Calculated properties

At the HSE level, Cu2K2SiC3 in I4mm shows a CBM effective mass of 0.51 m₀.
At the GGA-PBEsol level, 3R-CuCNS shows a CBM effective mass of 1.31 m₀.
According to r²SCAN, KTlLiRhF6 in F-43m has a CBM effective mass of 2.34 m₀.
According to GGA-PBEsol, ordered BeGe0.5Si0.5As2 in I-4 has a CBM effective mass of 0.30 m₀.
At the r²SCAN level, Cs2KInBr4 in I4/mmm shows a CBM effective mass of 0.59 m₀.
According to GGA-PBEsol, Au3Na2KC6 in C2/m has a CBM effective mass of 0.31 m₀.
At the r²SCAN+D3(BJ) level, a two-dimensional structure of ordered Hf0.5Zr0.5SSe in C2/m (3 layers) shows a CBM effective mass of 0.47 m₀.
At the HSE level, Cs3SbTe3 in R3m shows a CBM effective mass of 0.49 m₀.
According to r²SCAN+D3(BJ), a two-dimensional structure of ordered In0.5Ga0.5Se in P3m1 (2 layers) has a CBM effective mass of 0.16 m₀.
According to r²SCAN, ordered Rb0.5Na0.5PbSb0.75As0.25 in Cm (remark: doubtful) has a CBM effective mass of 0.25 m₀.
According to r²SCAN, BiCa2F in P21/c has a CBM effective mass of 0.41 m₀.
At the r²SCAN+D3(BJ) level, a two-dimensional structure of ordered In0.375Ga0.625Se0.5S0.5 in Pm (2 layers) shows a CBM effective mass of 0.23 m₀.
At the rev-vdW-DF2 level, Zr4S3OH4Br4 in R3m shows a CBM effective mass of 1.56 m₀.
At the TM level, MgZn5Se4Te2 in P31m shows a CBM effective mass of 0.14 m₀.
At the r²SCAN level, ordered Mg0.2Zn0.8Se0.2S0.8 in Cm shows a CBM effective mass of 0.19 m₀.
According to r²SCAN, Tl2SeBr6 in I4/m has a CBM effective mass of 0.48 m₀.
At the HSE06+D3(BJ) level, a two-dimensional structure of ordered In0.625Ga0.375Te0.5Se0.5 in Cm (2 layers) shows a CBM effective mass of 0.29 m₀.
At the HSE level, KInAs in P-1 shows a CBM effective mass of 0.19 m₀.
At the v2-sregTM level, a two-dimensional structure of SbAt3 in R-3 (2 layers) shows a CBM effective mass of 0.24 m₀.
According to HISS, chalcopyrite CdSiAs2 has a CBM effective mass of 0.09 m₀.
According to r²SCAN+rVV10, a two-dimensional structure of Mn2MgO8 in P-3m1 (2 layers) has a CBM effective mass of 3.48 m₀.
According to r²SCAN, TaSrNO2 in I4cm has a CBM effective mass of 0.56 m₀.
At the LDA level, a two-dimensional structure of As2O3 in C2 (4 layers) shows a CBM effective mass of 1.50 m₀.
According to GGA-PBEsol, Cs2AsF5 in I4mm has a CBM effective mass of 1.88 m₀.